First-principles data

gaseous GaF3(py) (py: pyridine) was studied in PBE0-D3(BJ), where its d_Ga-F (central atom-ligand bond) equals 1.749 Å, its d_Ga-N (central atom-ligand bond) equals 2.012 Å, its intrinsic atomic orbital charge on the central Ga equals 1.45 e and its Bader partial charge on the Ga centre equals 2.06 e. Within r²SCAN, La–Ge co-doped polar o-phase ZrO₂ (Pca2_1) with La on 6.25% and Ge on 3.12% of cation sites, compensated by vacancies on 1.56% of O sites (at zero stress, single quasirandom Zr₂₉La₂GeO₆₃ supercell without domain walls, tensor axes: 1 long axis, 3 along P (P = 0 in fluorite)) (remark: not checked against measurements) is found to have a C44 of 60 GPa, a C55 of 54 GPa and a C66 of 83 GPa. Within binary-encounter-Bethe (BEB) theory on Hartree-Fock orbitals with an ωB97M-V threshold, gaseous FeCpCl (name: chloro(cyclopentadienyl)iron) (remark: not checked against measurements; Hartree-Fock's electronic state may differ from DFT's) is found to have a total cross section for ionization by electron impact at 10 eV of 0.276 Å², a total cross section for ionization by electron impact at 12 eV of 1.00 Å², a total cross section for ionization by electron impact at 15 eV of 2.72 Å², a total cross section for ionization by electron impact at 20 eV of 6.09 Å², a total cross section for ionization by electron impact at 30 eV of 11.1 Å² and a total cross section for ionization by electron impact at 50 eV of 15.3 Å². CH₂F₂ on the (111) surface of rhodium was studied in r²SCAN+rVV10//rev-vdW-DF2 (remark: the same calculation in rev-vdW-DF2 missed its lab check on binding energies; the slab's lower magnetic state isn't used), where its Gibbs free energy change on adsorption (harmonic) at 200 °C and 10 Pa equals 0.71 eV, its Gibbs free energy change on adsorption (harmonic) at 300 °C and 10 Pa equals 0.92 eV and its Gibbs free energy change on adsorption (harmonic) at 400 °C and 10 Pa equals 1.12 eV.